{"formula": "Ta5Nb2MoC8", "sg": "Pm", "xc": "r2SCAN", "mean distance from Ta to its 6 nearest neighbours [Å]": 2.262, "mean distance from Mo to its 6 nearest neighbours [Å]": 2.228}
{"formula": "CrIrAl2", "sg": "Fm-3m", "case": "(110) surface, 4.2 Å film", "xc": "r2SCAN", "work function [eV]": 4.59}
{"formula": "AgCu4", "sg": "I4/mmm", "case": "(110) surface, 7.5 Å film", "xc": "HSE06", "work function [eV]": 4.26}
{"formula": "mercury zinc telluride Hg3ZnTe4", "sg": "R3m, #160", "case": "(11-20) face, slab thickness = 6.8 Å", "xc": "HSE06", "calculated smallest direct gap [eV]": 1.607}
{"formula": "indium gallium niobium oxide InGaNb2O8", "sg": "P2, #3", "xc": "PBEsol", "bulk modulus [GPa]": 189}
{"formula": "cadmium zinc sulfide Cd3Zn2S5", "case": "(100)-oriented film, ~8 Å thick ({110} of the parent cubic lattice), outermost S replaced by Te", "xc": "LDA", "electron affinity [eV]": 3.95}
{"formula": "vanadium tantalum niobium carbide VTa3NbC5", "sg": "R3m, #160", "case": "neutral vanadium-on-Nb antisite defect, 40-atom supercell, referenced to the pure elements", "xc": "SevenNet-0 (machine-learned potential)", "defect formation energy [eV]": 0.34}
{"formula": "Sr2OPo(001) surface", "sg": "P4/nmm, #129", "case": "slab thickness = 9.5 Å", "xc": "r2SCAN+D3(BJ)", "remark": "doubtful: it includes the strain energy of another functional's geometry", "surface energy [J/m²]": 0.37}